DFT results

crystal; symmetry; system; method; remark; maximum local spin moment [Bohr magnetons]
(001) potassium manganese fluoride surface; P2_1/m, no. 11; 8.8 Å film; LDA+U; not the ground state; 4.657
ScVO3; Pnma; -; r²SCAN+rVV10; -; 1.589